(110) TiRuFeGe surface (F-43m, #216), 8.3 Å film
functional: DFT-LDA
remark: doubtful: it includes the strain energy of another functional's geometry
surface energy per unit area: 2.61 J/m2

(0001) CaAu3Zn3 surface (P63/m, #176), 10.5 Å film
functional: PET-OMat-S (machine-learned potential)
surface energy per unit area: 0.66 J/m2